rev-vdW-DF2 gives CH<sub>4</sub> on Ru(0001) with 5.9 preadsorbed I atoms per nm² (1.02 nm² surface supercell) a net Bader charge on the adsorbate of -0.03 e, a work function change on adsorption of -0.01 eV and a highest harmonic wavenumber of the adsorbate of 3052 cm-1.